Computed values

Calculations on SiS in Pmma with HSE06 yield a calculated direct gap E_g^dir of 0.96 eV.

With HSE06, we obtain for orthorhombic Sc2PoS2 in Immm a calculated direct gap E_g^dir of 1.60 eV.